DFT results

| Compound | System | Theory | Remark | Energy of the heaped or upright form less the flat-lying form [eV] |
|---|---|---|---|---|
| a 3-atom Bi cluster on bare rutile TiO2(110) | unreacted with the surface | rev-vdW-DF2 | the same calculation in r2SCAN+rVV10 missed its lab check; depends on the slab's thickness | 1.08 |
| cluster of 6 niobium atoms on a silanized, (101)-oriented α-cristobalite SiO₂ substrate with 2.4 trimethylsilyloxy and 2.4 OH groups per square nanometre | unreacted with the surface | HSE06+D3(BJ)//r²SCAN+rVV10 | the same calculation in r2SCAN+rVV10 missed its lab check; may include a change of the surface itself; an atom lies within the surface; rests on an intact structure that is metastable against reacting with the surface; the flat form isn't level | -3.37 |
| 2-atom Mg cluster on the Al(111) surface | unreacted with the surface | r²SCAN+rVV10 | this method missed its lab check | 0.98 |
| a 3-atom Zn cluster on Ti(0001) | unreacted with the surface | PBEsol | the same calculation in r2SCAN+rVV10 missed its lab check; the program warned about an electronic state; the slab's magnetism may be an artefact | 1.27 |
| Nb_4/m-HfO₂(-111) (clean surface) | unreacted with the surface | r²SCAN+rVV10 | this method missed its lab check | 0.41 |
| 5-atom Co cluster on the clean buckled-dimer Si(100)-p(2×2) surface | unreacted with the surface | rev-vdW-DF2 | the same calculation in r2SCAN+rVV10 missed its lab check; an atom lies within the surface; rests on an intact structure that is metastable against reacting with the surface; the flat form isn't level | -0.35 |
| Pd_6/β-Si₃N₄(0001) (bare surface) | unreacted with the surface | r²SCAN+rVV10 | this method missed its lab check; a larger cell may hold a lower, longer shape; the surface is metastable, as it has a lower form; the flat form isn't level | 1.93 |
| Bi_6 cluster on the clean ZrN(100) surface | unreacted with the surface | PBEsol | the same calculation in r2SCAN+rVV10 missed its lab check; the program warned about an electronic state; the flat form isn't level | 0.16 |